DFT-PBEsol gives neutral Vac_Sc in C15 ScIr2 [Fd-3m] (Ir-rich limit, 24-atom supercell) a formation energy of 2.03 eV.
DFT-r2SCAN gives neutral Vac_Hf in hafnium osmium arsenide (HfOsAs) [P31m] (27-atom supercell, elemental reference states) (remark: doubtful: it includes the strain energy of another functional's geometry) a formation energy of 1.20 eV.
mBEEF predicts that neutral S_Se (site 2 of 4) in Sn4S3Se4Te [Pm] (24-atom supercell, elemental reference states) (remark: doubtful: it includes the strain energy of another functional's geometry) has a formation energy of -0.21 eV.
DFT (LDA) gives neutral Vac_Ni in nickel cobalt telluride (NiCo2Te4) [I4_1/amd] (28-atom supercell, elemental reference states) (remark: doubtful: it includes the strain energy of another functional's geometry) a formation energy of 0.31 eV.
DFT-r2SCAN gives neutral O_i in rubidium thallium iodide (RbTl3I4) [Cmmm] (32-atom supercell, elemental reference states) (remark: doubtful: it includes the strain energy of another functional's geometry) a formation energy of 0.51 eV.
DFT-HSE06 gives neutral Vac_Nb in hafnium tantalum niobium carbide (HfTa4Nb2C7) [P-1] (28-atom supercell, elemental reference states) (remark: doubtful: it includes the strain energy of another functional's geometry) a formation energy of 4.96 eV.
rev-vdW-DF2 gives neutral H_i in vanadium carbide (V4C3) [Cmmm] (C-rich limit, 28-atom supercell) (remark: doubtful: it includes the strain energy of another functional's geometry) a formation energy of -0.54 eV.
DFT-r2SCAN predicts that a neutral Sn vacancy (site 2 of 4) in SnGeSe2 [Cm] (48-atom cell, from the pure elements) (remark: doubtful: the cells may differ in a second way, such as a distortion that only some of them made, so their differences needn't come from the stated change) has a formation energy of 0.58 eV.
PET-OMat-S (machine-learned potential) predicts that neutral Vac_Be (11-fold site) in tetraberyllium boride [P4/nmm] (B-rich limit, 40-atom supercell) has a formation energy of 1.02 eV.
optB88-vdW gives a neutral Sb vacancy (site 3 of 3) in AgSn2Sb3 [Cc] (36-atom cell, from the pure elements) (remark: doubtful: it includes the strain energy of another functional's geometry) a formation energy of 0.02 eV.
rev-vdW-DF2 gives neutral Vac_W in Nb2WS5Se [Cm] (36-atom supercell, elemental reference states) (remark: doubtful: it includes the strain energy of another functional's geometry) a formation energy of 5.20 eV.
SG4 gives neutral Vac_Ti (14-fold site) in Ti2Ni2Cu2InAl [P-4m2] (32-atom supercell, elemental reference states) (remark: doubtful: it includes the strain energy of another functional's geometry) a formation energy of 2.41 eV.
DFT-HSE06 gives a neutral Mg interstitial in MgCr5S8 [I-4m2] (28-atom cell, from the pure elements) (remark: doubtful: it includes the strain energy of another functional's geometry) a formation energy of -0.93 eV.
rVV10 gives neutral Vac_O (site 1 of 2) in PdO2F2 [P-1] (30-atom supercell, elemental reference states) a formation energy of 1.12 eV.
DFT (LDA) gives neutral O_i in antimony monophosphide [P-1] (Sb-rich limit, 36-atom supercell) a formation energy of -1.11 eV.
DFT-HSE06 predicts that neutral Na_i in francium sodium phosphide (FrNa2P) [Pmmn] (32-atom supercell, elemental reference states) (remark: doubtful: it includes the strain energy of another functional's geometry) has a formation energy of 1.27 eV.